Simulation summary

Crystal	Case	Theory	Remark	ΔE_seg for the lowest-energy segregation site, bulk TiSi₂ substitutional reference (negative = attractive) [eV]
TiSi₂ (Strukturbericht C54), (113) twin boundary, Ni on Si site	one solute atom per 0.72 nm², with a the shortest axis and c the longest	RPBE	not checked against measurements	-1.97